DFT results

| compound | system | functional | remark | result |
|---|---|---|---|---|
| InP(100)-(2×2), ending in P dimers with one H each | etch step *PH + HF(g) → F (on 2 In) + *PH-H (HF splitting its H-F bond), 1.39 nm² cell | HSE06-D3(BJ)//r²SCAN+rVV10 | not checked against measurements | adsorption energy before reaction (negative if bound) -0.35 eV; energy of reaction, separated reactants to product -0.35 eV |
| dimerized Si(100)-(2×1) with one terminal Si-Cl bond per dimer atom | etch step (*Si)2(*SiCl)Si• + CH3F(g) → (*Si)2(*SiCl)SiF + CH3(g) (the dangling bond taking F from CH3F), 1.18 nm² surface cell | HSE06-D3(BJ)//r²SCAN+rVV10 with a ωB97M-V cluster correction | not checked against measurements | reactant adsorption energy (negative if bound) -0.20 eV; E_rxn (non-interacting products minus non-interacting reactants) -0.87 eV; energy of the adsorbed products relative to the separated reactants -0.98 eV; E_des of the gaseous product 0.10 eV |
| OH-functionalized amorphous SiO2 at 4.1 OH/nm² | etch step (*O)2SiF2 + COF2(g) → (*O)SiF3 + *OCOF (COF2 breaking the Si-O back bond; once the site has reacted with 1 HF), Si site, starting coordination 2 F (1.57, 1.58 Å) + 2 O (1.59, 1.61 Å), rupture of the 1.61 Å bond, lateral cell area 1.45 nm² | HSE06-D3(BJ)//r²SCAN+rVV10 with a CCSD(T) cluster correction | not checked against measurements; one patch of a glass that a learned potential made; one site of one small amorphous model; the surface is metastable, as it has a lower form | reactant adsorption energy (negative if bound) -0.53 eV; relative energy of the product (separated reactants = 0) -0.55 eV |
| Ge(111), with one Cl on each top Ge atom | etch step H(g) → H (on its neighbour Ge), with none of the surface's bonds parted (the first reaction of H• near the Ge-Ge back bond of (*Ge)3GeCl), 1.25 nm² cell | HSE06-D3(BJ)//r²SCAN+rVV10 with a ωB97M-V cluster correction | not checked against measurements | adsorption energy before reaction (negative if bound) 0.00 eV |
| amorphous Al2O3 with a surface OH concentration of 7.2 × 10¹⁴ cm⁻² | etch step *Al + *OH + HCl(g) → *Al-Cl + H2O(g) (HCl turning OH into H2O), 1.11 nm² surface cell | rev-vdW-DF2//r²SCAN+rVV10 | not checked against measurements; one patch of a glass that a learned potential made; other bonds change too; the surface is metastable, as it has a lower form | adsorption energy before reaction (negative if bound) -0.44 eV |
| (0001) surface of β-Si3N4 terminated by NH2 (6.0 nm⁻²) and NH (6.0 nm⁻²) | etch step (*N)2(*NH)Si(OCH3) + HF(g) → (*N)2(*NH)SiF + CH3OH(g) (HF replacing OCH3), 1.50 nm² surface cell | HSE06-D3(BJ)//r²SCAN+rVV10 with a CCSD(T) cluster correction | not checked against measurements | reactant adsorption energy (negative if bound) -0.61 eV; E_rxn (non-interacting products minus non-interacting reactants) -0.42 eV; energy of the adsorbed products relative to the separated reactants -0.82 eV; E_des of the gaseous product 0.40 eV |
| otherwise H-passivated Si(110) surface | reaction SiH2Cl2(g) → SiHCl2* + H* (dissociative adsorption; SiHCl2 goes to the Ge atom and H to the Si atom) at two bonded surface atoms (bare Si and bare Ge), 1.25 nm² surface cell | r²SCAN+rVV10 | not checked against measurements | adsorption energy before reaction (negative if bound) -0.40 eV; product energy referenced to the separated reactants -2.17 eV |
| Cl-terminated (-111) surface of monoclinic HfO2 with 9.2 Cl atoms per nm² | ligand transfer Cl* + Hacac → acac* + HCl, which hands acac to a top Hf atom (originally bonded to 4 O and 3 Cl), 1.31 nm² surface cell | r²SCAN+rVV10 | not checked against measurements; includes the strain of a crowded layer | adsorption energy before reaction (negative if bound) -0.56 eV |
| fluorinated β-Ga2O3(010) with 11.6 F/nm² | ligand transfer F* + HCl → Cl* + HF, which hands Cl to a top Ga atom (originally bonded to 3 F and 2 O), 1.37 nm² surface cell | HSE06-D3(BJ)//r²SCAN+rVV10 | not checked against measurements; the surface is metastable, as it has a lower form | adsorption energy before reaction (negative if bound) -0.62 eV; energy of the separated products relative to the separated reactants -0.53 eV; reaction energy before product desorption, relative to the separated reactants -1.51 eV; energy change on desorption of the gaseous product 0.98 eV |
| fluorinated monoclinic ZrO2(-111), with 18.0 F per nm² | ligand transfer F* + HI → I* + HF, which hands I to a top Zr atom (originally bonded to 5 F and 3 O), 1.33 nm² cell | rev-vdW-DF2//r²SCAN+rVV10 | not checked against measurements; the starting site has a lower form; the surface is metastable, as it has a lower form | adsorption energy before reaction (negative if bound) -0.29 eV; energy of the separated products relative to the separated reactants 0.57 eV; reaction energy before product desorption, relative to the separated reactants 0.35 eV; energy change on desorption of the gaseous product 0.23 eV |
| α-AlF3(01-12) with a single AlF3 ad-unit | ligand transfer F* + SiCl4 → Cl* + SiFCl3, which hands Cl to the added Al atom (originally bonded to 5 F; already with 1 Cl in place of as many F), 1.92 nm² surface cell | r²SCAN+rVV10 | not checked against measurements | adsorption energy before reaction (negative if bound) -0.63 eV; energy of the separated products relative to the separated reactants 0.02 eV; reaction energy before product desorption, relative to the separated reactants -1.02 eV; energy change on desorption of the gaseous product 1.04 eV |
| H-covered GaP(001), 2×2 reconstructed | reaction GaCH3(g) + H* → GaH(CH3)* (insertion in a surface bond) at a surface P atom, one hydrogen bonded to each dimer, in-plane cell area 1.18 nm² | ωB97M-V//r²SCAN+rVV10 | not checked against measurements | adsorption energy before reaction (negative if bound) -0.50 eV; product energy referenced to the separated reactants -1.48 eV |
| H-passivated Si(001)-2×1, except at the reaction site, with a single C atom in the closest non-bonded top-layer site of the same type | reaction B2H6(g) → BH3* + BH3(g) (dissociative adsorption) at the two atoms of one dimer (bare Si and bare Si), 2.36 nm² surface cell | RPBE//r²SCAN+rVV10 | not checked against measurements | adsorption energy before reaction (negative if bound) 0.18 eV; reaction energy with both reactants and products at infinite separation 0.13 eV |